{"compound": "CaAu2Ga3", "space_group": "P6/mmm", "method": "DFT (r2SCAN)", "resistivity times mean free path, ρλ (along c) [10⁻¹⁶ Ω m²]": 12.18}
{"compound": "SrMg2PtCd", "space_group": "I4mm", "system": "at the lattice parameters of SrMg2PtIn", "method": "hybrid DFT (HSE06)", "density of states within about 0.2 eV of the Fermi level [states/eV per atom]": 0.439}
{"compound": "Pd3In", "space_group": "Pm-3m", "system": "uniaxially strained by +2% along [001]", "method": "DFT (r2SCAN)", "lowest optical phonon at the zone centre (negative if imaginary) [cm⁻¹]": 113.4}
{"compound": "Ag2InBSe4", "space_group": "I-4", "method": "PET-OMat-S (machine-learned potential)", "formation energy [eV per atom]": -0.24}
{"compound": "CaCuTeF", "space_group": "P4/nmm", "system": "+0.75% equibiaxial strain in (001)", "method": "r2SCANh", "calculated smallest direct gap [eV]": 2.844, "energy relative to the unstrained cell [meV/atom]": 0.656, "mean in-plane stress, positive in tension [GPa]": 0.734}
{"compound": "Ga7NP6", "space_group": "I-4m2", "method": "DFT (r2SCAN)", "lowest optical phonon at the zone centre (negative if imaginary) [cm⁻¹]": 64.10}
{"compound": "MgLi2SnTe4", "space_group": "I-4", "system": "at 2 GPa", "method": "DD-r2SCANH", "calculated band gap [eV]": 2.31}
{"compound": "2H-WS2", "space_group": "P6_3/mmc", "system": "sheared by +2.4% between the [0001] and [11-20] axes", "method": "PBEsol on HSE06 bands + spin-orbit coupling", "electron mobility at 300 K (mean over directions) [cm²/(V s)]": 216.2, "hole mobility at 300 K (mean over directions) [cm²/(V s)]": 886.3}
{"compound": "TiSnS4", "space_group": "I-4", "method": "DFT (r2SCAN)", "volume [Å³ per atom]": 26.9}
{"compound": "AgZnAsSe4", "space_group": "I-4", "method": "DFT (PBEsol)", "remark": "without LO-TO splitting", "highest zone-center phonon frequency [cm⁻¹]": 273}
{"compound": "ZrIn2Ga", "space_group": "I4/mmm", "method": "DFT (PBEsol)", "remark": "without LO-TO splitting", "highest zone-center phonon frequency [cm⁻¹]": 192}
{"compound": "K2NaSb", "space_group": "F-43m", "method": "DFT (PBEsol)", "elastic constant C44 [GPa]": 11.37, "Poisson's ratio (Hill average)": 0.290, "longitudinal speed of sound in a polycrystal [km/s]": 3.144, "transverse speed of sound in a polycrystal [km/s]": 1.709, "elastic Debye temperature [K]": 177.9}
{"compound": "ordered Mg0.25Zn0.75S0.5Te0.5", "space_group": "C2", "method": "hybrid DFT (HSE06)", "remark": "doubtful: it includes the strain energy of another functional's geometry", "energy of mixing from Mg2STe and Zn2STe in the I-42d structure [meV/atom]": 6.258}
{"compound": "ordered Au4Sn0.5Si0.5", "space_group": "P-42m", "method": "PET-OMat-S (machine-learned potential)", "formation energy [eV per atom]": 0.02}
{"compound": "Sn6O", "space_group": "P-31m", "method": "hybrid DFT (HSE06)", "formation energy [eV per atom]": 0.05}
{"compound": "Fe5Li", "space_group": "P4/mmm", "method": "DFT (r2SCAN)", "net magnetic moment [μB per atom]": 2.26}
{"compound": "Ag3CuCl4", "space_group": "I-42m", "method": "hybrid DFT (HSE06)", "remark": "without LO-TO splitting", "highest zone-center phonon frequency [cm⁻¹]": 214}
{"compound": "MnSe2", "space_group": "P6_3/mmc", "method": "rVV10", "remark": "not the ground state; doubtful: it relaxed to a cell whose proportions differ from the given one's by over 8%", "net magnetic moment [μB per atom]": 0.39, "expt.": "MnSe2 (P-3m1): saturation moment per atom = 1.3 μB (monolayer, film, approximate, MBE-grown on GaSe-seeded GaAs)"}
{"compound": "Ti3TaAl2N2", "space_group": "P3m1", "method": "DFT (LDA)", "remark": "doubtful: it includes the strain energy of another functional's geometry", "formation energy [eV per atom]": -1.29}
{"compound": "ordered Al0.75Ga0.25P0.25As0.25Sb0.5", "space_group": "Amm2", "method": "DFT (LDA)", "energy of mixing from Ga4PAsSb2 and Al4PAsSb2 in the Amm2 structure [meV/atom]": 7.754}
{"compound": "ordered Ba0.5Sr0.5NbO3", "space_group": "Fm-3m", "method": "DFT (r2SCAN)", "density of states within about 0.4 eV of the Fermi level [states/eV per atom]": 0.250, "highest zone-centre vibration of the computed cell [cm⁻¹]": 716.9}
{"compound": "PtAl6", "space_group": "C2/m", "method": "hybrid DFT (HSE06)", "density of states within about 0.2 eV of the Fermi level [states/eV per atom]": 0.263, "shear modulus (Hill average) [GPa]": 43.30, "Young's modulus (Hill average) [GPa]": 114.4, "Poisson's ratio (Hill average)": 0.321, "longitudinal speed of sound in a polycrystal [km/s]": 5.497, "transverse speed of sound in a polycrystal [km/s]": 2.823}
{"compound": "Pt3Si2", "space_group": "R-3m", "method": "DFT (PBEsol)", "formation energy [eV per atom]": -0.45}
{"compound": "ScTaP2", "space_group": "R-3m", "method": "PET-OMAD-S (machine-learned potential)", "formation energy [eV per atom]": -1.12}
{"compound": "ordered Mg0.6Zn0.4O", "space_group": "R-3m", "system": "-1.6% equibiaxial strain in (0001)", "method": "DFT (r2SCAN)", "energy relative to the unstrained cell [meV/atom]": 6.339, "mean in-plane stress, positive in tension [GPa]": -6.646}
{"compound": "SrPdO3", "space_group": "C2/m", "system": "+1% equibiaxial strain in (010)", "method": "DFT (PBEsol)", "energy relative to the unstrained cell [meV/atom]": 1.815, "mean in-plane stress, positive in tension [GPa]": 2.153}
{"compound": "PdInSb", "space_group": "Fmmm", "method": "DFT (PBEsol)", "bulk modulus [GPa]": 98}
{"compound": "ordered Ba0.5Sr0.5Fe2PAs", "space_group": "Amm2", "method": "DFT (PBEsol)", "longitudinal speed of sound in a polycrystal [km/s]": 5.113, "transverse speed of sound in a polycrystal [km/s]": 2.931, "elastic Debye temperature [K]": 374.4}
{"compound": "Ge3SeTe2", "space_group": "P3m1", "method": "DFT (PBEsol)", "lowest optical phonon at the zone centre (negative if imaginary) [cm⁻¹]": 62.13}
{"compound": "NbWC", "space_group": "P4/nmm", "method": "DFT (r2SCAN)", "resistivity from phonons at 300 K (in the basal plane) [μΩ cm]": 30.44, "resistivity from phonons at 300 K (along c) [μΩ cm]": 26.36, "electron-phonon coupling constant λ": 1.142, "electrons' mean free path at 300 K [nm]": 3.685}
{"compound": "NbRu4Mo", "space_group": "P-6m2", "method": "r2SCAN+rVV10", "remark": "doubtful: the average over energy may be far from the value at the Fermi level itself, and can even change the other way", "density of states within about 0.2 eV of the Fermi level [states/eV per atom]": 0.412}
{"compound": "CaIrGa3", "space_group": "I4mm", "method": "SG4", "volume [Å³ per atom]": 19.0}